First-principles data

Crystal  Space group  Case  Method  Result  measured
LiCuIn2Se4  I-42m  -  HSE  mass density 5.024 g/cm^3; average nearest-neighbour interatomic distance 2.502 Å; unit cell dimension a 5.869 Å; unit-cell parameter c 11.82 Å; mean Se–neighbor distance (4 nearest neighbors) 2.549 Å  -
Ga3Al2N5  R3m, rhombohedral  -  r²SCAN  mass density 5.032 g/cm^3; average nearest-neighbour interatomic distance 1.910 Å; unit cell dimension a 3.144 Å; unit-cell parameter c 38.52 Å; mean bond length between the N site and its 4 nearest neighbours 1.926 Å  -
PtIrSi  F-43m, cubic  -  r²SCAN  mass density 15.34 g/cm^3; average nearest-neighbour interatomic distance 2.444 Å; unit cell dimension a 5.644 Å; mean bond length between the Ir site and its 4 nearest neighbours 2.444 Å  -
AgPdSn  Amm2  -  r²SCAN  mass density 9.974 g/cm^3; average nearest-neighbour interatomic distance 2.780 Å; unit cell dimension a 3.050 Å; length of lattice vector b 4.578 Å; unit-cell parameter c 7.940 Å; mean bond length between the Pd site and its 7 nearest neighbours 2.877 Å  -
Pb2Sn2Se2TeS  Cm, monoclinic  -  r²SCAN  mass density 6.858 g/cm^3; average nearest-neighbour interatomic distance 2.905 Å; unit cell dimension a 14.65 Å; length of lattice vector b 4.337 Å; unit-cell parameter c 7.483 Å; cell angle beta (conventional cell) 99.17 degrees  -
Ga7P4As3  R3m, rhombohedral  -  r²SCAN  mass density 4.662 g/cm^3; average nearest-neighbour interatomic distance 2.379 Å; unit cell dimension a 3.919 Å; mean bond length between the Ga site and its 4 nearest neighbours 2.401 Å  -
Zn3PBrI2  Pm, monoclinic  -  r²SCAN  mass density 4.619 g/cm^3; average nearest-neighbour interatomic distance 2.446 Å; unit cell dimension a 6.759 Å; length of lattice vector b 4.090 Å; unit-cell parameter c 7.293 Å; cell angle beta (conventional cell) 90.75 degrees  -
Li3N  Pm-3m, cubic  +1.5% uniaxial deformation along [001]  GGA-PBEsol  mass density 0.995 g/cm^3; average nearest-neighbour interatomic distance 1.934 Å; minimum first-shell coordination distance d_min of Li 1.927 Å; distance from lithium to the furthest atom in its first coordination sphere 1.957 Å; mean ε_trans -0.073 %  unstrained Li3N (hexagonal, P6/mmm): density 1.27 g/cm³ (298 K)
MnRh2Ga  Fm-3m, cubic  +1.5% uniaxial deformation along [001]  r²SCAN  mass density 10.01 g/cm^3; average nearest-neighbour interatomic distance 2.611 Å; minimum first-shell coordination distance d_min of Mn 2.611 Å; distance from manganese to the furthest atom in its first coordination sphere 2.611 Å; mean ε_trans -0.508 %  -
SrGaB2S6  R-3, rhombohedral  -  r²SCAN  mass density 2.865 g/cm^3; average nearest-neighbour interatomic distance 1.991 Å; unit cell dimension a 5.956 Å; unit-cell parameter c 21.02 Å; mean nearest-neighbour distance of S 1.807 Å  -
IrCo2Si3  P4/mmm, tetragonal  -  GGA-PBEsol  mass density 9.653 g/cm^3; average nearest-neighbour interatomic distance 2.413 Å; unit cell dimension a 2.804 Å; mean bond length between the Ir site and its 14 nearest neighbours 2.695 Å  -
CaPb3Se4  Cmmm, orthorhombic  -  HSE  mass density 7.060 g/cm^3; average nearest-neighbour interatomic distance 3.036 Å; unit cell dimension a 8.678 Å; length of lattice vector b 12.25 Å; unit-cell parameter c 4.326 Å; mean bond length between the Ca site and its 6 nearest neighbours 3.011 Å  -
Ta2WMoC4  Pmm2, orthorhombic  -  r²SCAN  mass density 13.11 g/cm^3; average nearest-neighbour interatomic distance 2.219 Å; unit cell dimension a 2.846 Å; length of lattice vector b 2.987 Å; unit-cell parameter c 10.28 Å; mean bond length between the C site and its 6 nearest neighbours 2.232 Å  -
MoV2S6  R-3, rhombohedral  -  rVV10  mass density 4.036 g/cm^3; average nearest-neighbour interatomic distance 2.383 Å; unit cell dimension a 5.603 Å; unit-cell parameter c 17.72 Å; mean bond length between the V site and its 6 nearest neighbours 2.378 Å  -
CoBi2O6  P-31m, trigonal  +2.4% uniaxial deformation along [0001]  r²SCAN  mass density 8.304 g/cm^3  -
LaSc3N4  P-43m, cubic  -  r²SCAN  mass density 4.229 g/cm^3; average nearest-neighbour interatomic distance 2.168 Å; unit cell dimension a 5.059 Å; mean bond length between the La site and its 4 nearest neighbours 2.360 Å  -
GdScCu2O2Te2  P4mm  -  GGA-PBEsol  mass density 7.385 g/cm^3; average nearest-neighbour interatomic distance 2.389 Å; unit cell dimension a 3.869 Å; unit-cell parameter c 9.260 Å; mean bond length between the Gd site and its 4 nearest neighbours 2.270 Å  -
ScBa2TaO6  Amm2, orthorhombic  -  r²SCAN  mass density 7.013 g/cm^3; average nearest-neighbour interatomic distance 2.152 Å; unit cell dimension a 8.315 Å; length of lattice vector b 5.825 Å; unit-cell parameter c 5.833 Å; mean bond length between the Ba site and its 3 nearest neighbours 2.801 Å  -
MgLiCuSnSe4  I-4, tetragonal  -  r²SCAN  mass density 4.449 g/cm^3; average nearest-neighbour interatomic distance 2.482 Å; unit cell dimension a 5.802 Å; unit-cell parameter c 11.74 Å; mean Cu–neighbor distance (4 nearest neighbors) 2.441 Å; mean Li–neighbor distance (4 nearest neighbors) 2.517 Å  -
MgCdZn2O4  R3m, rhombohedral  -  r²SCAN  mass density 5.361 g/cm^3; average nearest-neighbour interatomic distance 1.987 Å; unit cell dimension a 3.306 Å; unit-cell parameter c 32.54 Å; mean bond length between the O site and its 4 nearest neighbours 2.032 Å  -
ZnWS4  P2/c, monoclinic  -  r2SCAN+rVV10  mass density 5.080 g/cm^3; average nearest-neighbour interatomic distance 2.278 Å; unit cell dimension a 5.590 Å; length of lattice vector b 7.727 Å; unit-cell parameter c 5.747 Å; cell angle beta (conventional cell) 96.22 degrees  -
Ta4Cu2Ni  Cmmm, orthorhombic  -  r²SCAN  mass density 14.44 g/cm^3; average nearest-neighbour interatomic distance 2.550 Å; unit cell dimension a 4.921 Å; length of lattice vector b 8.462 Å; unit-cell parameter c 5.023 Å; mean Cu–neighbor distance (4 nearest neighbors) 2.454 Å  -
Fe3RuGa12  Amm2, orthorhombic  -  HSE  mass density 7.179 g/cm^3; average nearest-neighbour interatomic distance 2.367 Å; unit cell dimension a 6.524 Å; length of lattice vector b 8.861 Å; unit-cell parameter c 8.845 Å; mean Fe–neighbor distance (9 nearest neighbors) 2.456 Å  -
CuTlI4  I-4, tetragonal  -  GGA-PBEsol  mass density 5.659 g/cm^3; average nearest-neighbour interatomic distance 2.607 Å; unit cell dimension a 6.131 Å; unit-cell parameter c 12.11 Å; mean bond length between the Tl site and its 4 nearest neighbours 2.841 Å  -
Na3TaO4  C2/m, monoclinic  -  r²SCAN  mass density 5.540 g/cm^3; average nearest-neighbour interatomic distance 2.109 Å; unit cell dimension a 10.86 Å; length of lattice vector b 3.133 Å; unit-cell parameter c 5.675 Å; cell angle beta (conventional cell) 102.8 degrees  -
Hf5Si  R32, rhombohedral  -  r²SCAN  mass density 12.39 g/cm^3; average nearest-neighbour interatomic distance 2.942 Å; unit cell dimension a 5.511 Å; unit-cell parameter c 14.06 Å; mean radius of the first coordination shell around the hafnium site 3.043 Å  -
BaAu3B2  P6/mmm  -  r²SCAN  mass density 12.36 g/cm^3; average nearest-neighbour interatomic distance 2.488 Å; unit cell dimension a 6.084 Å; unit-cell parameter c 3.143 Å; mean bond length between the Au site and its 4 nearest neighbours 2.357 Å  -
Ca4BiS2I  I4/mmm, tetragonal  -  r²SCAN  mass density 4.034 g/cm^3; average nearest-neighbour interatomic distance 3.031 Å; unit cell dimension a 6.113 Å; unit-cell parameter c 12.34 Å; mean S–neighbor distance (6 nearest neighbors) 3.067 Å  -
BaFe2PAs  Fmm2  -  r²SCAN  mass density 6.341 g/cm^3; average nearest-neighbour interatomic distance 2.442 Å; mean Ba–neighbor distance (22 nearest neighbors) 3.656 Å  -
CdGaBiTe2Se2  C2, monoclinic  -  GGA-PBEsol  mass density 6.982 g/cm^3; average nearest-neighbour interatomic distance 2.651 Å; unit cell dimension a 8.456 Å; unit-cell parameter c 6.652 Å; cell angle beta (conventional cell) 127.9 degrees; mean Bi–neighbor distance (2 nearest neighbors) 2.765 Å  -
InGa4Al3P8  R3m, rhombohedral  -  r²SCAN  mass density 3.567 g/cm^3; average nearest-neighbour interatomic distance 2.372 Å; unit cell dimension a 3.901 Å; unit-cell parameter c 76.56 Å; mean bond length between the P site and its 4 nearest neighbours 2.391 Å  -
CaZnO2  P-4m2, tetragonal  -  GGA-PBEsol  mass density 4.396 g/cm^3; average nearest-neighbour interatomic distance 2.065 Å; unit cell dimension a 3.830 Å; unit-cell parameter c 3.539 Å; mean bond length between the Ca site and its 4 nearest neighbours 2.248 Å  -